DFT results

* gaseous Cu(OAc), name: (acetato)copper: ωB97M-V without VV10//ωB97X-D3(BJ) (remark: not checked against measurements) static isotropic electronic polarizability α_iso 7.58 Å^3
* gaseous SiH2F, name: fluorosilyl radical: ωB97M-V without VV10//ωB97X-D3(BJ) (remark: not checked against measurements) static isotropic electronic polarizability α_iso 4.71 Å^3